HSE06 + SOC predicts that P for Si in plane 2 (site 2, with 1 Ti and 4 Si as neighbours) at a contact of amorphous Ti0.50Si0.50 on Si, sample 26 has a bulk-to-site segregation energy of -0.55 eV and a ΔSBH for electrons of -0.108 eV.
HSE06 + SOC predicts that the Al impurity occupying Si site 1 in layer 3 of an amorphous Ti₀.₅₀(Si,Ge)0.50 contact to Si₀.₅Ge₀.₅ (1 Ge and 3 Si neighbors, wide sample 3) has a bulk-to-site segregation energy of -0.38 eV and a ΔSBH for electrons of 0.189 eV.
HSE06 (unrelaxed, k points: 2, spin orbit: False) predicts that the indium dopant replacing silicon at site 4 of atomic plane 3 (coordinated by 4 Si) at the interface between silicon and amorphous Ti₀.₃₃Si₀.₆₇, sample 2 has a bulk-to-site segregation energy of -1.11 eV and a ΔSBH for electrons of 0.610 eV.
HSE06 + SOC predicts that an atom of sulfur inserted among 1 Ti, 3 Ge and 2 Si neighbours in a void of the amorphous Ti₀.₅₀(Si,Ge)0.50 contact film on Si₀.₅Ge₀.₅ (sample no. 3, site no. 1) has a bulk-to-site segregation energy of -2.36 eV and a ΔSBH for electrons of 0.048 eV.